Computed values

compound	symmetry	case	method	remark	vertical emission energy if radiative (electron capture at charge -3) [eV]	vertical photoionization energy (electron release from charge -4) [eV]
monoclinic hafnia	P2$_{1}$/c	Tc atom occupying a Hf lattice site, overall spin moment 0 μB when the defect charge is -3, 1 μB when it is -4, metastable arrangement when it is -3	r2SCAN meta-GGA	one charge is never the lowest (negative U); a lower electronic state was found; such energies were too low in their lab check	0.48	2.43